| formula | symmetry | case | method | result |
|---|---|---|---|---|
| Na8Si7O18 | R-3m, No. 166 | - | DFT (r2SCAN) | V/N 11.1 Å^3/atom |
| Ag3SbSe2S2 | C2 | (100) surface | r2SCAN+rVV10 | specific surface energy 0.34 J/m2 |
| V3PN | Cmcm | - | DFT (r2SCAN) | formation energy from the elements -1.05 eV atom⁻¹ |
| MnNiRhSn | F-43m, No. 216 | - | DFT (r2SCAN) | V/N 14.7 Å^3/atom |